Calculated properties

According to TPSS, CsCuCdTe2 (space group Cmme) has a directionally averaged hole effective mass (harmonic mean) of 0.765 mₑ.
According to DFT (LDA), CaZn2PI3 (space group Pm) has a directionally averaged hole effective mass (harmonic mean) of 0.651 mₑ.
According to DFT (PBEsol), BaSe2 (space group I4/mmm) (remark: doubtful) has a directionally averaged hole effective mass (harmonic mean) of 0.734 mₑ.
At the TASK level, Mg2SrWO6 (space group C2/m) (remark: doubtful) shows a directionally averaged hole effective mass (harmonic mean) of 2.312 mₑ.
According to DFT (PBEsol), BaMgTe2 (space group Pnma) has a directionally averaged hole effective mass (harmonic mean) of 0.453 mₑ, a shear modulus (VRH average) of 14.26 GPa, a polycrystalline Young's modulus (Hill) of 36.32 GPa, a frequency of the highest optical mode at Γ in the computed cell of 284.4 1/cm, a polycrystalline Poisson's ratio ν (Hill average) of 0.273 and a polycrystalline P-wave velocity of 3.061 km s⁻¹.
According to DFT (PBEsol), YSbV2O8 (space group I-4m2) has a directionally averaged hole effective mass (harmonic mean) of 1.479 mₑ.
According to DFT (PBEsol), Mo2WN6 (space group C222) (remark: doubtful) has a directionally averaged hole effective mass (harmonic mean) of 0.706 mₑ.
According to DFT (r2SCAN), CaSbAsO6 (space group P312) has a directionally averaged hole effective mass (harmonic mean) of 3.587 mₑ.
At the DFT (PBEsol) level, In2Al3P4Sb (space group R3m) shows a directionally averaged hole effective mass (harmonic mean) of 0.263 mₑ, a shear modulus (VRH average) of 35.66 GPa, a polycrystalline Young's modulus (Hill) of 91.40 GPa, a single-crystal elastic constant C11 of 123.5 GPa and a single-crystal elastic constant C12 of 45.40 GPa.
At the SCAN+rVV10 level, In2P2S2TeSe5 (space group P1) shows a directionally averaged hole effective mass (harmonic mean) of 0.752 mₑ.
At the HSE06+D3(BJ) level, I2BrF (space group C2/m) (remark: doubtful) shows a directionally averaged hole effective mass (harmonic mean) of 1.351 mₑ.
According to DFT (LDA), BaSrBi2O2Se3 (space group Cm) has a directionally averaged hole effective mass (harmonic mean) of 0.414 mₑ and an E_mix (ref. Sr2Bi2O2Se3 and Ba2Bi2O2Se3, both C2/m) of 4.080 meV/atom.
According to DFT (PBEsol), Cs4TeSeS4 (space group Cm) has a directionally averaged hole effective mass (harmonic mean) of 2.655 mₑ, a shear modulus (VRH average) of 8.87 GPa, a polycrystalline Young's modulus (Hill) of 22.19 GPa, a frequency of the highest optical mode at Γ in the computed cell of 355.3 1/cm, an E_mix (ref. Cs2SeS2 and Cs2TeS2, both Cmc21) of 0.907 meV/atom and a polycrystalline Poisson's ratio ν (Hill average) of 0.251.
According to SOGGA, Al4SeS5 (space group P1) has a directionally averaged hole effective mass (harmonic mean) of 1.345 mₑ, a frequency of the highest optical mode at Γ in the computed cell of 498.7 1/cm and an E_mix (ref. Al2Se3 and Al2S3, both Cc) of 3.047 meV/atom.
According to DFT (r2SCAN), Co4P4Se3S (space group R3) has a directionally averaged hole effective mass (harmonic mean) of 0.440 mₑ, a frequency of the highest optical mode at Γ in the computed cell of 437.6 1/cm and an E_mix (ref. CoPS and CoPSe, both P213) of 10.70 meV/atom.
According to optB86b-vdW, LaYV2O8 (space group I-4) has a directionally averaged hole effective mass (harmonic mean) of 2.227 mₑ.
According to BLYP, BaSrCdTeO6 (space group Cm) (remark: doubtful) has a directionally averaged hole effective mass (harmonic mean) of 2.381 mₑ.
At the DFT (r2SCAN) level, AlSb3Nb4O16 (space group P1) (remark: doubtful) shows a directionally averaged hole effective mass (harmonic mean) of 3.398 mₑ.
At the DFT (r2SCAN) level, MgPb2SnSe4 (space group C2/m) shows a directionally averaged hole effective mass (harmonic mean) of 0.208 mₑ.
At the DFT (r2SCAN) level, Mg3MnSe2Te2 (space group R3m) (remark: not the ground state) shows a directionally averaged hole effective mass (harmonic mean) of 0.395 mₑ and a max. atomic spin moment ms of 4.562 Bohr magnetons.
At the DFT (r2SCAN) level, SnPb3Se3Te (space group R3m) (remark: doubtful) shows a directionally averaged hole effective mass (harmonic mean) of 0.641 mₑ.
At the AM05 level, YInGe2O7 (space group C2) shows a directionally averaged hole effective mass (harmonic mean) of 1.427 mₑ.
At the DFT (r2SCAN) level, Al5AsSb4 (space group I-4m2) shows a directionally averaged hole effective mass (harmonic mean) of 0.217 mₑ.
According to HLE17, In2GaAl2P5 (space group I-4m2) has a directionally averaged hole effective mass (harmonic mean) of 0.315 mₑ.
According to DFT (PBEsol), MgLu2SiO6 (space group R-3) (remark: doubtful) has a directionally averaged hole effective mass (harmonic mean) of 2.177 mₑ.
At the DFT (PBEsol) level, Cd2MgSeTe2 (space group Imm2) shows a directionally averaged hole effective mass (harmonic mean) of 0.230 mₑ, a shear modulus (VRH average) of 13.84 GPa, a polycrystalline Young's modulus (Hill) of 37.45 GPa, a polycrystalline Poisson's ratio ν (Hill average) of 0.353 and a polycrystalline P-wave velocity of 3.450 km s⁻¹.
At the DFT (r2SCAN) level, LiIn3Sb2Te2 (space group P-4m2) shows a directionally averaged hole effective mass (harmonic mean) of 0.166 mₑ.
According to DFT (r2SCAN), Pb2Zn2Se3Te (space group R3m) has a directionally averaged hole effective mass (harmonic mean) of 0.581 mₑ.
According to DFT (r2SCAN), Rb4Li2BiSb (space group Amm2) (remark: doubtful) has a directionally averaged hole effective mass (harmonic mean) of 2.651 mₑ.
At the DFT (r2SCAN) level, ScGaO3 (space group R32) (remark: doubtful) shows a directionally averaged hole effective mass (harmonic mean) of 1.420 mₑ.
According to mBJ, SrCa2S3 (space group P-3m1) has a directionally averaged hole effective mass (harmonic mean) of 0.658 mₑ.
At the AK13 level, Cs3NaAuI2Cl (space group Pm) (remark: doubtful) shows a directionally averaged hole effective mass (harmonic mean) of 5.827 mₑ.